Simulation summary

Q: What does an optimally tuned hybrid (PBE-based, with a spin-orbit correction) give for Cs2Al2O3(O2) (space group C2/m)?
A: The calculated lowest direct band gap minus fundamental band gap from the optimally tuned hybrid is 0.20 eV.

Task: estimate the an optimally tuned hybrid (PBE-based, with a spin-orbit correction) result for 4H-PbI2 (space group P63mc).
Answer: calculated lowest direct band gap minus fundamental band gap from the optimally tuned hybrid 0.00 eV

Q: What does an optimally tuned hybrid (PBE-based, with a spin-orbit correction) give for Cl4CsInZn (space group Pnma)?
A: The calculated lowest direct band gap minus fundamental band gap from the optimally tuned hybrid is 0.01 eV.

Q: What does an optimally tuned hybrid (PBE-based, with a spin-orbit correction) give for Sc3Ga5O12 (space group Pc)?
A: The calculated lowest direct band gap minus fundamental band gap from the optimally tuned hybrid is 0.00 eV.

Task: estimate the an optimally tuned hybrid (PBE-based, with a spin-orbit correction) result for LuP2Rb3 (space group Ibam).
Answer: calculated lowest direct band gap minus fundamental band gap from the optimally tuned hybrid 0.00 eV

Task: estimate the an optimally tuned hybrid (PBE-based, with a spin-orbit correction) result for MgBAsO4 (space group Pnma).
Answer: calculated lowest direct band gap minus fundamental band gap from the optimally tuned hybrid 0.14 eV

Task: estimate the an optimally tuned hybrid (PBE-based, with a spin-orbit correction) result for Br2CsInS (space group Cmce).
Answer: calculated lowest direct band gap minus fundamental band gap from the optimally tuned hybrid 0.05 eV

Task: estimate the an optimally tuned hybrid (PBE-based, with a spin-orbit correction) result for GeO4W (space group C2/c).
Answer: calculated lowest direct band gap minus fundamental band gap from the optimally tuned hybrid 0.00 eV

Q: What does an optimally tuned hybrid (PBE-based, with a spin-orbit correction) give for AgNaO6Ta2 (space group R3)?
A: The calculated lowest direct band gap minus fundamental band gap from the optimally tuned hybrid is 0.10 eV.

Q: What does an optimally tuned hybrid (PBE-based, with a spin-orbit correction) give for K2S2Te (space group Cmc2_1)?
A: The calculated lowest direct band gap minus fundamental band gap from the optimally tuned hybrid is 0.10 eV.

Q: What does an optimally tuned hybrid (PBE-based, with a spin-orbit correction) give for K3Au3P2 (space group R-3m)?
A: The calculated lowest direct band gap minus fundamental band gap from the optimally tuned hybrid is 0.00 eV.

Q: What does an optimally tuned hybrid (PBE-based, with a spin-orbit correction) give for Hg2NbCl7 (space group Cc)?
A: The calculated lowest direct band gap minus fundamental band gap from the optimally tuned hybrid is 0.13 eV.

Q: What does an optimally tuned hybrid (PBE-based, with a spin-orbit correction) give for Cl4NReTl2 (space group P4mm)?
A: The calculated lowest direct band gap minus fundamental band gap from the optimally tuned hybrid is 0.00 eV.

Q: What does an optimally tuned hybrid (PBE-based, with a spin-orbit correction) give for delafossite CuGaO2 (space group R-3m)?
A: The calculated lowest direct band gap minus fundamental band gap from the optimally tuned hybrid is 1.35 eV.

Q: What does an optimally tuned hybrid (PBE-based, with a spin-orbit correction) give for YCuS2 (space group P21/c)?
A: The calculated lowest direct band gap minus fundamental band gap from the optimally tuned hybrid is 0.00 eV.

Q: What does an optimally tuned hybrid (PBE-based, with a spin-orbit correction) give for HgO5Te2 (space group P2_1)?
A: The calculated lowest direct band gap minus fundamental band gap from the optimally tuned hybrid is 0.22 eV.